Calculated properties

formula; space group; system; theory; remark; result
intermetallic Mo3Co; Pm-3n; -; BLYP; -; magnetic moment 0.30 μ_B/atom
WCr; Imma; (001) surface, 12.8 Å film; HISS+SOC; -; density of states within about 0.2 eV of the Fermi energy 0.447 states/eV per atom
intermetallic V5RuGa2; P-4m2; neutral gallium-on-vanadium antisite defect (Ga(V)) (site 1 of 2), supercell size: 32 atoms, reference: pure elements; BEEF-vdW; doubtful: it includes the strain energy of another functional's geometry; formation energy E_f 0.46 eV
intermetallic Ni3CuAl6; P3m1; substitutional gallium on the aluminum site (Ga(Al)) (site 1 of 6), 4.17% Ga-doped; vdW-DF-cx; -; density of states within about 0.4 eV of the Fermi energy 0.227 states/eV per atom
alpha-tin monoxide; -; substitutional lutetium on the tin site (Lu(Sn)), 1/16 substitution; DFT (PBEsol); doubtful: it includes the strain energy of another functional's geometry; ΔE_sub -3.16 eV
cobalt rhodium sulfide CoRh2S4; Fd-3m; -; DFT (r2SCAN); -; volume per atom 15.8 Å³/atom
scandium gallium aluminum nitride Sc2GaAl3N6; P4mm; substitutional lead on the aluminum site (Pb(Al)) (site 3 of 3), 1/12 substitution; OFR2; doubtful; computed largest energy gap near the Fermi level 0.261 eV
Fe5Al8; I-43m; Ru substituting for Fe (13-fold site), 1 in 10; hybrid DFT (HSE06); -; "density of states within about 0.4 eV of the Fermi energy 0.273 states/eV per atom; DOS spin polarization near E_F -4.04 %; total spin magnetic moment of the cell 19.25 μ_B; maximum local spin moment 2.791 μ_B"
Sr2Au2Bi; Cmmm; -; PET-OMat-S (machine-learned potential); -; "VRH shear modulus G 18.67 GPa; E_VRH 48.39 GPa; Poisson's ratio (Voigt–Reuss–Hill average) 0.296; aggregate compressional wave velocity V_P 2.701 km s⁻¹; isotropic aggregate V_S 1.454 km s⁻¹; θ_D^el 156.8 K"
Ra4Mg4SbP3H4; P3m1; -; PET-MAD-S 1.6 (machine-learned potential); -; "elastic constant C44 20.23 GPa; ω_max(Γ) of the simulation cell 1035 1/cm; E_mix (ref. RaMgPH and RaMgSbH, both P3m1) 5.507 meV atom⁻¹; Poisson's ratio (Voigt–Reuss–Hill average) 0.304; aggregate compressional wave velocity V_P 3.549 km s⁻¹; isotropic aggregate V_S 1.883 km s⁻¹"
TaFe2Pt; I-4m2; -; MACE-MPA-0 (machine-learned potential); -; volume per atom 14.2 Å³/atom
H6Cu3ZnO6Cl2; P-3m1; neutral oxygen vacancy (V(O)), 36-atom supercell; GW (G0W0@r2SCAN); doubtful; computed largest energy gap near the Fermi level 2.372 eV
copper tin sulfide CuSn2S4; Fd-3m; neutral sulfur vacancy (V(S)), supercell size: 28 atoms, reference: pure elements; vdW-DF2; doubtful: it includes the strain energy of another functional's geometry; formation energy E_f 0.45 eV
magnesium hafnate; R-3; -; WC; doubtful: it includes the strain energy of another functional's geometry; formation energy from the elements -3.30 eV per atom
V2Pd; Fmmm; -; DFT (PBEsol); -; volume per atom 13.7 Å³/atom
Ti3VO8; C222; -; DFT (r2SCAN); -; volume per atom 11.3 Å³/atom
Au2Cu2Sn; I4mm; neutral Sn-on-Au antisite (10-fold site), 25-atom cell; DFT (LDA); -; density of states within about 0.4 eV of the Fermi energy 0.282 states/eV per atom
intermetallic YCu2Ga2; P4/nmm; (100)-oriented surface, film thickness 6.1 Å; DFT (LDA); -; work function 4.18 eV
intermetallic Sr2AgZn; P4/mmm; (110)-oriented surface, film thickness 8.2 Å; DFT (LDA); doubtful; density of states within about 0.2 eV of the Fermi energy 0.728 states/eV per atom
strontium calcium gold silicide SrCaAuSi3; Fmmm; neutral strontium-on-calcium antisite defect (Sr(Ca)), supercell size: 24 atoms, reference: pure elements; DFT (r2SCAN); -; formation energy E_f -0.01 eV
strontium lanthanum silver selenide SrLaAgSe3; C2/m; neutral lanthanum vacancy (V(La)), supercell size: 36 atoms, reference: pure elements; hybrid DFT (HSE06); doubtful: it includes the strain energy of another functional's geometry; formation energy E_f 8.33 eV
intermetallic Co4Pd2PtMn2; C2/m; -; hybrid DFT (HSE06); doubtful: it includes the strain energy of another functional's geometry; E_mix (ref. Co4Pd3Mn2 and Co4Pt3Mn2, both C2/m) -3.301 meV atom⁻¹
SrZnSn2; P21/m; (010) surface, 13.5 Å film; hybrid DFT (HSE06); -; work function 3.78 eV
rubidium plutonium chloride Rb2PuCl6; P-3m1; -; DFT (PBEsol); -; "cell parameter a 7.233 Å; c-axis lattice parameter 5.883 Å; calculated density 3.910 g/cm^3; mean nearest-neighbour distance 2.785 Å; shortest interatomic distance 2.566 Å"
Cd2OS; I-42d; (110)-oriented surface, film thickness 7.7 Å; MS2; -; E_vac − E_VBM 5.86 eV
lanthanum platinum silicide La2PtSi; P2_1/m; -; PET-OMAD-S (machine-learned potential); -; volume per atom 25.0 Å³/atom
GaBP2; P3m1; (11-20)-oriented surface, film thickness 3.5 Å; DFT (PBEsol); -; electron affinity 4.19 eV
barium calcium tin telluride Ba2CaSnTe4; P2/m; neutral calcium vacancy (V(Ca)), 32-atom supercell; DFT (r2SCAN); -; "mean outward relaxation of the nearest neighbours around the defect 0.104 Å; largest displacement of a host atom 0.173 Å"
MgLa3Bi5; P63/mcm; -; vdW-DF2; -; density of states within about 0.4 eV of the Fermi energy 0.622 states/eV per atom
Sc3HfC2Sb2; P3m1; -; DFT (PBEsol); -; density of states within about 0.4 eV of the Fermi energy 0.421 states/eV per atom
intermetallic Ti2CoZn; P4/mmm; (110)-oriented surface, film thickness 6.3 Å; DFT (PBEsol); -; work function 4.26 eV
Mg2SiTe4; I-42m; neutral silicon vacancy (V(Si)), 56-atom supercell; HISS; -; "computed largest energy gap near the Fermi level 1.764 eV; computed E_LUMO − E_HOMO 1.764 eV"